Computed values

compound & space group & theory & result \\
\hline
Sc3Au2Zn4 & C2/m, #12 & DFT-r2SCAN & mean distance from Zn to its 3 nearest neighbours 2.531 Å \\
Ba6ZnIn3Ge4 & C2, #5 & DFT-r2SCAN & mean distance from Zn to its 3 nearest neighbours 2.618 Å; mean distance from In to its 3 nearest neighbours 2.748 Å \\